Computed values

Cs$_2$InCrCl$_6$ [Fm$\bar{3}$m]
functional: TPSS
remark: not the ground state
net moment: 0.30 μB/atom

TiVRu [I4mm], W substituting for Ti, 1 in 9
functional: TM
density of states within about 0.4 eV of the Fermi level: 0.522 states/eV per atom